compound; space group; functional; remark; result; experiment
AgHg2ScSe4; No. 121; GGA-PBEsol; -; "c13 49.82 GPa; c33 62.04 GPa; c44 13.78 GPa; Poisson's ratio (Hill) 0.412; aggregate compressional wave velocity V_P 3.203 km/s; S-wave velocity of the polycrystalline material 1.236 km/s"; -
ordered ZnS0.25Te0.75; No. 156; GGA-PBEsol; -; "c13 31.38 GPa; c33 108.1 GPa; c44 20.44 GPa; Poisson's ratio (Hill) 0.304; aggregate compressional wave velocity V_P 3.985 km/s; S-wave velocity of the polycrystalline material 2.115 km/s"; -
CaZrO3; No. 161; GGA-PBEsol; -; "c13 98.51 GPa; c33 197.5 GPa; c44 75.86 GPa; Poisson's ratio (Hill) 0.290; aggregate compressional wave velocity V_P 7.483 km/s; S-wave velocity of the polycrystalline material 4.073 km/s"; -
ordered AlP0.2As0.8; No. 160; GGA-PBEsol; -; "c13 39.54 GPa; c33 145.7 GPa; c44 35.88 GPa; Poisson's ratio (Hill) 0.270; theoretical Vickers hardness (H_v, empirical model) 6.153 GPa; aggregate compressional wave velocity V_P 6.113 km/s"; -
MgY2HfO6; No. 148; GGA-PBEsol; -; "c13 37.29 GPa; c33 122.8 GPa; c44 47.39 GPa; Poisson's ratio (Hill) 0.243; aggregate compressional wave velocity V_P 5.673 km/s; S-wave velocity of the polycrystalline material 3.306 km/s"; -
Pt; I4/mmm; GGA-PBEsol; -; "c13 204.1 GPa; c33 541.5 GPa; c44 124.1 GPa; Poisson's ratio (Hill) 0.380"; Pt (Fm-3m): Poisson's ratio = 0.377
TiPt2Se4Te2; No. 164; rVV10; -; "c13 29.35 GPa; c33 47.25 GPa; c44 19.55 GPa; max. atomic spin moment m_s 0.306 μB; Poisson's ratio (Hill) 0.278"; -
CsRb2TeF; No. 123; r²SCAN; -; "c13 8.06 GPa; c33 43.43 GPa; c44 8.26 GPa; Poisson's ratio (Hill) 0.252; aggregate compressional wave velocity V_P 2.901 km/s; S-wave velocity of the polycrystalline material 1.669 km/s"; -
LaRhH6; No. 166; GGA-PBEsol; -; "c13 39.93 GPa; c33 108.7 GPa; c44 44.31 GPa; Poisson's ratio (Hill) 0.227; aggregate compressional wave velocity V_P 4.821 km/s; S-wave velocity of the polycrystalline material 2.864 km/s"; -
YAuSTe; No. 166; HSE12; -; "c13 46.73 GPa; c33 104.2 GPa; c44 22.69 GPa; Poisson's ratio (Hill) 0.374; aggregate compressional wave velocity V_P 3.544 km/s; S-wave velocity of the polycrystalline material 1.589 km/s"; -
ordered InSe0.75S0.25; No. 160; LDA; -; "c13 15.45 GPa; c33 35.45 GPa; c44 10.90 GPa; Poisson's ratio (Hill) 0.273"; -
LaMgAuAg; No. 160; GGA-PBEsol; -; "c13 52.60 GPa; c33 75.72 GPa; c44 29.56 GPa; Drude plasma energy ħω_p averaged over directions 5.041 eV; intraband plasma frequency ω_p (E ∥ ab) 5.601 eV; c-axis Drude plasma frequency 3.674 eV"; -
SnPAsO6; No. 149; HISS; -; "c13 71.48 GPa; c33 201.6 GPa; c44 41.17 GPa; Poisson's ratio (Hill) 0.301; aggregate compressional wave velocity V_P 6.971 km/s; S-wave velocity of the polycrystalline material 3.718 km/s"; -
ZrHf2SSe5; P3m1; rVV10; -; "c13 11.43 GPa; c33 43.37 GPa; c44 10.90 GPa; Poisson's ratio (Hill) 0.237"; -
ordered Sc0.5In0.5N; No. 141; GGA-PBEsol; -; "c13 138.1 GPa; c33 326.2 GPa; c44 136.6 GPa; Poisson's ratio (Hill) 0.254; aggregate compressional wave velocity V_P 7.278 km/s; S-wave velocity of the polycrystalline material 4.181 km/s"; -
In2Ga3Al2P7; No. 160; GGA-PBEsol; -; "c13 41.82 GPa; c33 157.8 GPa; c44 36.94 GPa; Poisson's ratio (Hill) 0.270; theoretical Vickers hardness (H_v, empirical model) 6.449 GPa; aggregate compressional wave velocity V_P 5.911 km/s"; -
Sc2HfCu; No. 123; GGA-PBEsol; -; "c13 66.70 GPa; c33 119.4 GPa; c44 57.69 GPa; Drude plasma energy ħω_p averaged over directions 3.878 eV; intraband plasma frequency ω_p (E ∥ ab) 4.123 eV; c-axis Drude plasma frequency 3.335 eV"; -
TiSi4C5; No. 156; GGA-PBEsol; -; "c13 78.49 GPa; c33 471.6 GPa; c44 32.58 GPa; Poisson's ratio (Hill) 0.312"; -
Mg3Zn4Te7; No. 160; GGA-PBEsol; -; "c13 27.34 GPa; c33 78.40 GPa; c44 13.13 GPa; Poisson's ratio (Hill) 0.328; aggregate compressional wave velocity V_P 3.679 km/s; S-wave velocity of the polycrystalline material 1.862 km/s"; -
IrCu; I41/amd; GGA-PBEsol; -; "c13 229.6 GPa; c33 396.2 GPa; c44 136.8 GPa; Drude plasma energy ħω_p averaged over directions 4.745 eV; intraband plasma frequency ω_p (E ∥ ab) 4.993 eV; c-axis Drude plasma frequency 4.206 eV"; -
MgZrP2; R-3m; GGA-PBEsol; -; "c13 67.58 GPa; c33 140.9 GPa; c44 50.96 GPa; Poisson's ratio (Hill) 0.277; aggregate compressional wave velocity V_P 6.391 km/s; S-wave velocity of the polycrystalline material 3.551 km/s"; -
ZrRuAuZn; No. 119; GGA-PBEsol; -; "c13 155.8 GPa; c33 243.7 GPa; c44 68.19 GPa; Drude plasma energy ħω_p averaged over directions 4.683 eV; intraband plasma frequency ω_p (E ∥ ab) 2.902 eV; c-axis Drude plasma frequency 6.997 eV"; -
Ca4AsSbO; No. 107; PBEsol+D3; -; "c13 28.17 GPa; c33 85.06 GPa; c44 32.60 GPa; Poisson's ratio (Hill) 0.219; aggregate compressional wave velocity V_P 5.307 km/s; S-wave velocity of the polycrystalline material 3.185 km/s"; -
Sc4IrAu; P4/mmm; HSE; -; "c13 68.03 GPa; c33 107.6 GPa; c44 61.38 GPa; max. atomic spin moment m_s 0.265 μB; Poisson's ratio (Hill) 0.303; aggregate compressional wave velocity V_P 4.275 km/s"; -
Hf2ZnCu; No. 123; GGA-PBEsol; -; "c13 124.3 GPa; c33 149.6 GPa; c44 61.07 GPa; Drude plasma energy ħω_p averaged over directions 3.838 eV; intraband plasma frequency ω_p (E ∥ ab) 3.773 eV; c-axis Drude plasma frequency 3.964 eV"; -
Fe2Ga2Ge; No. 164; GGA-PBEsol; not the ground state; "c13 59.00 GPa; c33 303.9 GPa; c44 61.93 GPa; max. atomic spin moment m_s 1.372 μB; Poisson's ratio (Hill) 0.275; aggregate compressional wave velocity V_P 5.116 km/s"; -
Y2Sc3In2N7; R3m; GGA-PBEsol; -; "c13 98.11 GPa; c33 357.0 GPa; c44 97.00 GPa; Poisson's ratio (Hill) 0.250; aggregate compressional wave velocity V_P 7.461 km/s; S-wave velocity of the polycrystalline material 4.309 km/s"; -
CdP2O6; No. 162; GGA-PBEsol; -; "c13 81.90 GPa; c33 219.4 GPa; c44 49.51 GPa; Poisson's ratio (Hill) 0.288; aggregate compressional wave velocity V_P 7.602 km/s; S-wave velocity of the polycrystalline material 4.147 km/s"; -
SbGaO2S; No. 99; GGA-PBEsol; -; "c13 59.10 GPa; c33 137.4 GPa; c44 1.93 GPa; Poisson's ratio (Hill) 0.400"; -
Lu2InBiO6; No. 146; GGA-PBEsol; -; "c13 104.7 GPa; c33 166.9 GPa; c44 58.56 GPa; Poisson's ratio (Hill) 0.333; aggregate compressional wave velocity V_P 4.903 km/s; S-wave velocity of the polycrystalline material 2.455 km/s"; -
BaPdCuGa; No. 160; GGA-PBEsol; -; "c13 26.32 GPa; c33 84.69 GPa; c44 10.74 GPa; Poisson's ratio (Hill) 0.334; aggregate compressional wave velocity V_P 3.527 km/s; S-wave velocity of the polycrystalline material 1.760 km/s"; -
MgLaCuP2; No. 156; LDA; -; "c13 58.52 GPa; c33 142.3 GPa; c44 42.14 GPa; Poisson's ratio (Hill) 0.275; aggregate compressional wave velocity V_P 5.540 km/s; S-wave velocity of the polycrystalline material 3.087 km/s"; -